Simulation summary

Within ωB97M-V/SMD//B3LYP-D4, the aqueous cleavage of the Al-O bond of [Al(OH)3-OSi(OH)3]⁻ (a cluster model of a silicate of Al) by water (hydrolysis pathway, in pure water, 3 extra water molecules treated explicitly) (remark: this method missed its lab check; the metal has fewer neighbors than in many solids, so may react far more easily than its film; the metal may hold too few waters; ωB97M-V's barriers on metals are below measured ones; forms with a further bridge, which can be much lower, were left out) is found to have a gas-phase ΔEel part of the activation Gibbs energy at 25 °C of 41.5 kJ mol⁻¹, a ΔZPVE term in ΔG‡ (25 °C) of -5.3 kJ mol⁻¹, a thermal correction to ΔH‡ at 25 °C (ZPE not included) of -1.2 kJ mol⁻¹ and an entropy correction (-TΔS) to the Gibbs activation energy at 25 °C of 3.0 kJ mol⁻¹. Within ωB97M-V/SMD//B3LYP-D4, Si-H bond scission in Si(OSiH3)(SiH3)2-H by OH⁻ with N(CH3)4⁺ in aqueous solution (model of silicon's native oxide) (associative route in 1 M pre-associated etchant with 3 extra explicit solvent waters) (remark: this method missed its lab check; rough, as its top isn't a saddle) is found to have a gas-phase ΔEel part of the activation Gibbs energy at 25 °C of 53.8 kJ mol⁻¹, a continuum solvation term of the activation Gibbs energy ΔG‡ at 25 °C of -9.8 kJ mol⁻¹, a ΔZPVE term in ΔG‡ (25 °C) of -12.3 kJ mol⁻¹, a thermal correction to ΔH‡ at 25 °C (ZPE not included) of -2.9 kJ mol⁻¹ and an entropy correction (-TΔS) to the Gibbs activation energy at 25 °C of 6.1 kJ mol⁻¹. Within ωB97M-V/SMD//B3LYP-D4, the wet-etch step in which aqueous OH⁻ breaks the Ge-Si bond of the SiGe cluster model Ge(SiH3)(OH)2-SiH3 (4 additional explicit water molecules, 1 M etchant, associative mechanism) (remark: this method missed its lab check; ωB97M-V's barriers for Ge and SiGe are far above those from measured etch rates) is found to have a gas-phase ΔEel part of the activation Gibbs energy at 25 °C of -83.2 kJ mol⁻¹, a continuum solvation term of the activation Gibbs energy ΔG‡ at 25 °C of 83.0 kJ mol⁻¹, a ΔZPVE term in ΔG‡ (25 °C) of 13.9 kJ mol⁻¹, a thermal correction to ΔH‡ at 25 °C (ZPE not included) of -2.1 kJ mol⁻¹ and an entropy correction (-TΔS) to the Gibbs activation energy at 25 °C of 59.1 kJ mol⁻¹. the aqueous cleavage of the Si-Cl bond of Si(SiH3)3-Cl (a cluster model of silicon after a halogen's etch) by F⁻ (6 further explicit waters, etchant at 1 mol/L, associative path) was studied in ωB97M-V/SMD//B3LYP-D4 (remark: this method missed its lab check; rough, as its top isn't a saddle), where its gas-phase ΔEel part of the activation Gibbs energy at 25 °C equals -59.7 kJ mol⁻¹, its continuum solvation term of the activation Gibbs energy ΔG‡ at 25 °C equals 26.8 kJ mol⁻¹, its ΔZPVE term in ΔG‡ (25 °C) equals 4.4 kJ mol⁻¹, its thermal correction to ΔH‡ at 25 °C (ZPE not included) equals 2.2 kJ mol⁻¹ and its entropy correction (-TΔS) to the Gibbs activation energy at 25 °C equals 48.8 kJ mol⁻¹. Within ωB97M-V/SMD//B3LYP-D4, the Si(NH2)2(OH)-NHSiH3 + H3PO4 reaction in water (Si–N bond breaking, silicon nitride cluster model) (1 M etchant, no further explicit water, associative path) (remark: this method missed its lab check; probably overstates the barrier, as another protonated group would leave first; ωB97M-V's Si-N barriers are far below those from measured etch rates) is found to have a gas-phase ΔEel part of the activation Gibbs energy at 25 °C of 28.1 kJ mol⁻¹, a continuum solvation term of the activation Gibbs energy ΔG‡ at 25 °C of 27.1 kJ mol⁻¹, a ΔZPVE term in ΔG‡ (25 °C) of -12.8 kJ mol⁻¹, a thermal correction to ΔH‡ at 25 °C (ZPE not included) of 1.3 kJ mol⁻¹ and an entropy correction (-TΔS) to the Gibbs activation energy at 25 °C of -3.0 kJ mol⁻¹. the reaction in water in which H2O2, acting with the F⁻ anion, oxidizes the Ge–Si bond of Ge(OH)3-SiH3 (a molecular model of SiGe) (extra explicit H2O: 3, etchant: 1 M and preassociated, oxidation: multistep) was studied in ωB97M-V/SMD//B3LYP-D4 (remark: this method missed its lab check; B3LYP-D4 and ωB97M-V disagree, so the saddle may be misplaced; ωB97M-V's barriers for Ge and SiGe are far above those from measured etch rates), where its gas-phase ΔEel part of the activation Gibbs energy at 25 °C equals 127.8 kJ mol⁻¹, its continuum solvation term of the activation Gibbs energy ΔG‡ at 25 °C equals -23.7 kJ mol⁻¹, its ΔZPVE term in ΔG‡ (25 °C) equals -13.3 kJ mol⁻¹, its thermal correction to ΔH‡ at 25 °C (ZPE not included) equals 2.1 kJ mol⁻¹ and its entropy correction (-TΔS) to the Gibbs activation energy at 25 °C equals -3.5 kJ mol⁻¹. Within ωB97M-V/SMD//B3LYP-D4, the aqueous cleavage of the Si-Cl bond of Si(OSiH3)3-Cl (a cluster model of SiO2 with leftover Cl) by F⁻ (3 additional explicit water molecules, 1 M etchant, associative mechanism) (remark: this method missed its lab check) is found to have a gas-phase ΔEel part of the activation Gibbs energy at 25 °C of -123.2 kJ mol⁻¹, a continuum solvation term of the activation Gibbs energy ΔG‡ at 25 °C of 72.5 kJ mol⁻¹, a ΔZPVE term in ΔG‡ (25 °C) of 16.5 kJ mol⁻¹, a thermal correction to ΔH‡ at 25 °C (ZPE not included) of -6.5 kJ mol⁻¹ and an entropy correction (-TΔS) to the Gibbs activation energy at 25 °C of 76.7 kJ mol⁻¹. the aqueous cleavage of the Si-O bond of Si(OH)3-OB(OH)3⁻ (a cluster model of borosilicate glass) by OH⁻ with N(CH3)4⁺ (associative route in 1 M pre-associated etchant with 3 extra explicit solvent waters) was studied in ωB97M-V/SMD//B3LYP-D4 (remark: this method missed its lab check), where its gas-phase ΔEel part of the activation Gibbs energy at 25 °C equals 52.5 kJ mol⁻¹, its continuum solvation term of the activation Gibbs energy ΔG‡ at 25 °C equals 0.1 kJ mol⁻¹, its ΔZPVE term in ΔG‡ (25 °C) equals 3.8 kJ mol⁻¹, its thermal correction to ΔH‡ at 25 °C (ZPE not included) equals -4.9 kJ mol⁻¹ and its entropy correction (-TΔS) to the Gibbs activation energy at 25 °C equals 12.5 kJ mol⁻¹. the aqueous-phase HCl attack that cleaves the Ti–O bond of the Ti-silicate model cluster TiF3-OSi(OH)3 (with 3 extra waters treated explicitly, 1 mol L⁻¹ preassembled etchant, metal first coordinates the incoming group) was studied in ωB97M-V/SMD//B3LYP-D4 (remark: this method missed its lab check; rough, as its top isn't a saddle; the metal has fewer neighbors than in many solids, so may react far more easily than its film; the metal may hold too few waters; ωB97M-V's barriers on metals are below measured ones; forms with a further bridge, which can be much lower, were left out), where its gas-phase ΔEel part of the activation Gibbs energy at 25 °C equals 83.3 kJ mol⁻¹, its continuum solvation term of the activation Gibbs energy ΔG‡ at 25 °C equals -31.9 kJ mol⁻¹, its ΔZPVE term in ΔG‡ (25 °C) equals -5.3 kJ mol⁻¹, its thermal correction to ΔH‡ at 25 °C (ZPE not included) equals 1.5 kJ mol⁻¹ and its entropy correction (-TΔS) to the Gibbs activation energy at 25 °C equals -4.5 kJ mol⁻¹. Within ωB97M-V/SMD//B3LYP-D4, the aqueous cleavage of the Si-N bond of SiH-NH at a corner of the cage Si4(NH)6, whose other corners bear H (a cluster model of silicon nitride) by water (helped by H3PO4) (3 further explicit waters, etchant at 1 mol/L, associative path) (remark: this method missed its lab check; rough, as its top isn't a saddle; ωB97M-V's Si-N barriers are far below those from measured etch rates) is found to have a gas-phase ΔEel part of the activation Gibbs energy at 25 °C of 39.5 kJ mol⁻¹, a continuum solvation term of the activation Gibbs energy ΔG‡ at 25 °C of -33.5 kJ mol⁻¹, a ΔZPVE term in ΔG‡ (25 °C) of 2.2 kJ mol⁻¹, a thermal correction to ΔH‡ at 25 °C (ZPE not included) of -3.8 kJ mol⁻¹ and an entropy correction (-TΔS) to the Gibbs activation energy at 25 °C of 8.1 kJ mol⁻¹. Within ωB97M-V/SMD//B3LYP-D4, aqueous-phase silicon–nitrogen bond hydrolysis assisted by H2SO4 in silicon nitride modeled as the SiF3-NHSiH3 cluster (associative route in 1 M pre-associated etchant with 3 extra explicit solvent waters) (remark: this method missed its lab check; rough, as its top isn't a saddle; ωB97M-V's Si-N barriers are far below those from measured etch rates) is found to have a gas-phase ΔEel part of the activation Gibbs energy at 25 °C of 11.4 kJ mol⁻¹, a thermal correction to ΔH‡ at 25 °C (ZPE not included) of 5.1 kJ mol⁻¹ and an entropy correction (-TΔS) to the Gibbs activation energy at 25 °C of -13.3 kJ mol⁻¹. Within ωB97M-V/SMD//B3LYP-D4, the wet-etch step in which HF in water breaks the Ge-Si bond of the SiGe cluster model Ge(SiH3)(OH)2-SiH3 (1 M etchant, +4 explicit H2O, direct reaction, no adduct formed) (remark: this method missed its lab check; ωB97M-V's barriers for Ge and SiGe are far above those from measured etch rates) is found to have a gas-phase ΔEel part of the activation Gibbs energy at 25 °C of 73.9 kJ mol⁻¹, a continuum solvation term of the activation Gibbs energy ΔG‡ at 25 °C of 22.3 kJ mol⁻¹, a ΔZPVE term in ΔG‡ (25 °C) of -7.2 kJ mol⁻¹, a thermal correction to ΔH‡ at 25 °C (ZPE not included) of -2.8 kJ mol⁻¹ and an entropy correction (-TΔS) to the Gibbs activation energy at 25 °C of 60.9 kJ mol⁻¹. aqueous-phase Ge–Si bond scission by HF + H3O⁺ in the SiGe model cluster Ge(SiH3)2(OH)-SiH3 (direct mechanism with no adduct intermediate, 3 additional explicit waters, preformed etchant complex at 1 mol/L) was studied in ωB97M-V/SMD//B3LYP-D4 (remark: this method missed its lab check; ωB97M-V's barriers for Ge and SiGe are far above those from measured etch rates), where its gas-phase ΔEel part of the activation Gibbs energy at 25 °C equals 100.4 kJ mol⁻¹, its continuum solvation term of the activation Gibbs energy ΔG‡ at 25 °C equals 10.9 kJ mol⁻¹, its ΔZPVE term in ΔG‡ (25 °C) equals -1.3 kJ mol⁻¹, its thermal correction to ΔH‡ at 25 °C (ZPE not included) equals 2.4 kJ mol⁻¹ and its entropy correction (-TΔS) to the Gibbs activation energy at 25 °C equals 50.6 kJ mol⁻¹. the breaking of the In-N bond in a cluster model of InN, In(OH)2(H2O)-NHIn(OH)2(H2O), on reaction with F⁻ in the aqueous phase (microsolvated by 3 extra waters, 1 mol/L etchant, metal binds the entering ligand first) was studied in ωB97M-V/SMD//B3LYP-D4 (remark: this method missed its lab check; the metal has fewer neighbors than in many solids, so may react far more easily than its film; the metal may hold too few waters; ωB97M-V's barriers on metals are below measured ones; forms with a further bridge, which can be much lower, were left out), where its gas-phase ΔEel part of the activation Gibbs energy at 25 °C equals 112.3 kJ mol⁻¹, its continuum solvation term of the activation Gibbs energy ΔG‡ at 25 °C equals -44.3 kJ mol⁻¹, its ΔZPVE term in ΔG‡ (25 °C) equals -6.5 kJ mol⁻¹, its thermal correction to ΔH‡ at 25 °C (ZPE not included) equals 0.0 kJ mol⁻¹ and its entropy correction (-TΔS) to the Gibbs activation energy at 25 °C equals 0.1 kJ mol⁻¹. Within ωB97M-V/SMD//B3LYP-D4, the aqueous oxidation of the Si-P bond of SiH2(OH)-PH2 (a cluster model of phosphorus-doped silicon) by peracetic acid with HF (extra explicit H2O: 3, etchant: 1 M and preassociated, oxidation: multistep) (remark: this method missed its lab check; a lower path may exist) is found to have a gas-phase ΔEel part of the activation Gibbs energy at 25 °C of 51.1 kJ mol⁻¹, a continuum solvation term of the activation Gibbs energy ΔG‡ at 25 °C of -14.0 kJ mol⁻¹, a ΔZPVE term in ΔG‡ (25 °C) of 2.7 kJ mol⁻¹, a thermal correction to ΔH‡ at 25 °C (ZPE not included) of -0.4 kJ mol⁻¹ and an entropy correction (-TΔS) to the Gibbs activation energy at 25 °C of 50.3 kJ mol⁻¹. the aqueous GeF3-H + F⁻ reaction (Ge–H scission) (3 additional explicit water molecules, 1 M etchant, associative mechanism) was studied in ωB97M-V/SMD//B3LYP-D4 (remark: this method missed its lab check; ωB97M-V's barriers for Ge and SiGe are far above those from measured etch rates), where its gas-phase ΔEel part of the activation Gibbs energy at 25 °C equals 165.3 kJ mol⁻¹, its continuum solvation term of the activation Gibbs energy ΔG‡ at 25 °C equals -66.7 kJ mol⁻¹, its ΔZPVE term in ΔG‡ (25 °C) equals -6.8 kJ mol⁻¹, its thermal correction to ΔH‡ at 25 °C (ZPE not included) equals -4.5 kJ mol⁻¹ and its entropy correction (-TΔS) to the Gibbs activation energy at 25 °C equals 10.6 kJ mol⁻¹. Within ωB97M-V/SMD//B3LYP-D4, the aqueous reaction of HF with B(OH)2-OSi(OH)3 (a model cluster for borosilicate glass) that breaks the B–O bond (6 additional explicit water molecules, 1 M etchant, associative mechanism) (remark: this method missed its lab check) is found to have a gas-phase ΔEel part of the activation Gibbs energy at 25 °C of -48.8 kJ mol⁻¹, a continuum solvation term of the activation Gibbs energy ΔG‡ at 25 °C of 7.0 kJ mol⁻¹, a ΔZPVE term in ΔG‡ (25 °C) of 18.2 kJ mol⁻¹, a thermal correction to ΔH‡ at 25 °C (ZPE not included) of -5.9 kJ mol⁻¹ and an entropy correction (-TΔS) to the Gibbs activation energy at 25 °C of 69.6 kJ mol⁻¹. Within ωB97M-V/SMD//B3LYP-D4, the wet-etch step in which aqueous H2O2 breaks the Zr-O bond of the ZrO2 cluster model Zr(OH)2F-OZr(OH)3 while keeping its own O-O bond (microsolvated by 3 extra waters, 1 mol/L etchant, metal binds the entering ligand first) (remark: this method missed its lab check; the metal has fewer neighbors than in many solids, so may react far more easily than its film; the metal may hold too few waters; ωB97M-V's barriers on metals are below measured ones; forms with a further bridge, which can be much lower, were left out) is found to have a gas-phase ΔEel part of the activation Gibbs energy at 25 °C of 48.3 kJ mol⁻¹, a continuum solvation term of the activation Gibbs energy ΔG‡ at 25 °C of 2.5 kJ mol⁻¹, a ΔZPVE term in ΔG‡ (25 °C) of 1.9 kJ mol⁻¹, a thermal correction to ΔH‡ at 25 °C (ZPE not included) of -5.4 kJ mol⁻¹ and an entropy correction (-TΔS) to the Gibbs activation energy at 25 °C of 9.9 kJ mol⁻¹. Within ωB97M-V/SMD//B3LYP-D4, the aqueous-phase oxidation of Ge(OH)3-SiH3 (a cluster representing SiGe) at the Ge-Si bond by the ClO⁻ ion (stepwise oxidation mechanism, 3 additional explicit waters, etchant concentration 1 mol/L) (remark: this method missed its lab check; only the oxidant's O transfer was searched, and its Cl transfer may be much faster; ωB97M-V's barriers for Ge and SiGe are far above those from measured etch rates) is found to have a gas-phase ΔEel part of the activation Gibbs energy at 25 °C of -140.5 kJ mol⁻¹, a continuum solvation term of the activation Gibbs energy ΔG‡ at 25 °C of 95.4 kJ mol⁻¹, a ΔZPVE term in ΔG‡ (25 °C) of 15.7 kJ mol⁻¹, a thermal correction to ΔH‡ at 25 °C (ZPE not included) of -5.4 kJ mol⁻¹ and an entropy correction (-TΔS) to the Gibbs activation energy at 25 °C of 67.0 kJ mol⁻¹. Within ωB97M-V/SMD//B3LYP-D4, the wet-etch step in which HF in water breaks the Hf-O bond of the HfO2 cluster model HfF3-OHf(OH)3 (microsolvated by 3 extra waters, 1 mol/L etchant, metal binds the entering ligand first) (remark: this method missed its lab check; the metal has fewer neighbors than in many solids, so may react far more easily than its film; the metal may hold too few waters; ωB97M-V's barriers on metals are below measured ones; forms with a further bridge, which can be much lower, were left out) is found to have a gas-phase ΔEel part of the activation Gibbs energy at 25 °C of 73.5 kJ mol⁻¹, a continuum solvation term of the activation Gibbs energy ΔG‡ at 25 °C of -5.9 kJ mol⁻¹, a ΔZPVE term in ΔG‡ (25 °C) of -2.8 kJ mol⁻¹, a thermal correction to ΔH‡ at 25 °C (ZPE not included) of -1.3 kJ mol⁻¹ and an entropy correction (-TΔS) to the Gibbs activation energy at 25 °C of 2.1 kJ mol⁻¹. the aqueous oxidation of the Ge-H bond of GeH3-H by H2O2 with NH3 (3 further explicit waters, etchant at 1 mol/L, its parts already together, one-step oxidation) was studied in ωB97M-V/SMD//B3LYP-D4 (remark: this method missed its lab check; B3LYP-D4 and ωB97M-V disagree, so the saddle may be misplaced; probably too high, as this functional overestimates saddles with a long O-O bond; ωB97M-V's barriers for Ge and SiGe are far above those from measured etch rates), where its gas-phase ΔEel part of the activation Gibbs energy at 25 °C equals 165.4 kJ mol⁻¹, its continuum solvation term of the activation Gibbs energy ΔG‡ at 25 °C equals -42.8 kJ mol⁻¹, its ΔZPVE term in ΔG‡ (25 °C) equals -1.5 kJ mol⁻¹, its thermal correction to ΔH‡ at 25 °C (ZPE not included) equals -0.2 kJ mol⁻¹ and its entropy correction (-TΔS) to the Gibbs activation energy at 25 °C equals 43.1 kJ mol⁻¹. Within ωB97M-V/SMD//B3LYP-D4, neutral Si–O bond hydrolysis in Si(OH)3–OSi(OH)3 (SiO2 cluster model) in water (associative mechanism, in pure water, 6 extra water molecules treated explicitly) (remark: this method missed its lab check) is found to have a gas-phase ΔEel part of the activation Gibbs energy at 25 °C of 46.2 kJ mol⁻¹, a continuum solvation term of the activation Gibbs energy ΔG‡ at 25 °C of 14.9 kJ mol⁻¹, a ΔZPVE term in ΔG‡ (25 °C) of 7.0 kJ mol⁻¹, a thermal correction to ΔH‡ at 25 °C (ZPE not included) of -6.3 kJ mol⁻¹ and an entropy correction (-TΔS) to the Gibbs activation energy at 25 °C of 15.0 kJ mol⁻¹. oxidation of the Si-H bond of Si(SiH3)2(OH)-H by H2O2 in HCl-containing aqueous solution, Si(SiH3)2(OH)-H modelling Si (extra explicit H2O: 3, etchant: 1 M and preassociated, oxidation: multistep) was studied in ωB97M-V/SMD//B3LYP-D4 (remark: this method missed its lab check), where its gas-phase ΔEel part of the activation Gibbs energy at 25 °C equals 74.1 kJ mol⁻¹, its continuum solvation term of the activation Gibbs energy ΔG‡ at 25 °C equals -10.6 kJ mol⁻¹, its ΔZPVE term in ΔG‡ (25 °C) equals -6.6 kJ mol⁻¹, its thermal correction to ΔH‡ at 25 °C (ZPE not included) equals 4.0 kJ mol⁻¹ and its entropy correction (-TΔS) to the Gibbs activation energy at 25 °C equals 43.9 kJ mol⁻¹. the attack of HF2⁻ on SiF3-OGa(OH)2(H2O) (a cluster representing gallium silicate) that breaks the Si–O bond in water (3 additional explicit water molecules, 1 M etchant, associative mechanism) was studied in ωB97M-V/SMD//B3LYP-D4 (remark: this method missed its lab check; the metal has fewer neighbors than in many solids, so may react far more easily than its film; the metal may hold too few waters; forms with a further bridge, which can be much lower, were left out), where its gas-phase ΔEel part of the activation Gibbs energy at 25 °C equals -3.7 kJ mol⁻¹, its continuum solvation term of the activation Gibbs energy ΔG‡ at 25 °C equals 61.2 kJ mol⁻¹, its ΔZPVE term in ΔG‡ (25 °C) equals -5.2 kJ mol⁻¹, its thermal correction to ΔH‡ at 25 °C (ZPE not included) equals 2.1 kJ mol⁻¹ and its entropy correction (-TΔS) to the Gibbs activation energy at 25 °C equals -5.4 kJ mol⁻¹.